First-principles data

| Formula | System | Method | Remark | Result |
|---|---|---|---|---|
| Al adatom on Al-terminated L12 Al3Zr(110) | ideal cut, lowest-energy termination | r2SCAN + transition-state theory with r2SCAN vibrations | this method missed its lab check on pure metals' adatoms | lg D_defect (D in cm²/s, 300 °C, along [001]) -9.9; log10 of the surface mass-transport diffusivity δD (cm³/s) at 100 °C along [001], stoichiometric crystal -27.8; log10 of the surface mass-transport diffusivity δD (cm³/s) at 300 °C along [001], stoichiometric crystal -21.5; log10 of the surface mass-transport diffusivity δD (cm³/s) at 400 °C along [001], stoichiometric crystal -19.8 |
| Li adatom on Li-terminated L12 Al3Li(100) | top atoms shifted to the lowest form found in the cut's own cell | PBEsol + transition-state theory with r2SCAN vibrations | the same calculation in r2SCAN missed its lab check on pure metals' adatoms; this form of the face wouldn't be stable in equilibrium | log10 D of the defect itself, not weighted by its concentration, in cm²/s at 300 °C -3.7; log10 [δ_sD_s (cm³/s)], 100 °C, stoichiometric compound -14.7; log10 [δ_sD_s (cm³/s)], 300 °C, stoichiometric compound -13.1; log10 [δ_sD_s (cm³/s)], 400 °C, stoichiometric compound -12.6 |
| TiSi2(001) surface Ti vacancy (C49, Si/Ti-terminated) | ideal cut | r2SCAN + transition-state theory with r2SCAN vibrations | this method missed its lab check on pure metals' adatoms; a lower path may exist; a lower form of the defect may exist; uses lower magnetic states in which it wasn't relaxed; this ideal face wouldn't be stable in equilibrium | lg D_defect (D in cm²/s, 300 °C, along [100]) -21.2 |
| adsorbed Ru atom on Ru/Si-terminated RuSi(110) (CsCl structure) | ideal cut | PBEsol + transition-state theory with r2SCAN vibrations | the same calculation in r2SCAN missed its lab check on pure metals' adatoms; its lowest form is Ru on Si's site plus Si adatom; uses lower magnetic states in which it wasn't relaxed | lg D_defect (D in cm²/s, 300 °C, along [001]) -13.2; log10 of the surface mass-transport diffusivity δD (cm³/s) at 100 °C along [001], stoichiometric crystal -65.1; log10 of the surface mass-transport diffusivity δD (cm³/s) at 300 °C along [001], stoichiometric crystal -45.7; log10 of the surface mass-transport diffusivity δD (cm³/s) at 400 °C along [001], stoichiometric crystal -40.3 |